Compound; Space group; Case; Theory; Remark; Result
4H-silicon carbide; -; S-H pair (S_C–H_i); HSE06; "S_C–H_i(+3) is lower with its parts further apart; shallow levels aren't counted"; q_max (most positive stable charge) 3 e
hafnium oxide (HfO2); Pca2_1; Sr-Zr pair (Sr_Hf–Zr_Hf); HSE06; "the host may rearrange around Sr_Hf–Zr_Hf(+2); shallow levels aren't counted"; q_max (most positive stable charge) 2 e
wurtzite GaN; P63mc; Ca on Ga's site next to In on Ga's site; HSE06; shallow levels aren't counted; "q_max (most positive stable charge) 1 e; lowest stable charge state -1 e"